Simulation summary

HSE06 predicts that ilmenite-type MnO<sub>3</sub>Sn ((0001) biaxial strain, ε<sub>∥</sub> = +3%, ε<sub>⊥</sub> = 0) (remark: doubtful: the step to a band edge, which was taken from another method's bands, may not hold here) has a theoretical band gap of 2.0 eV.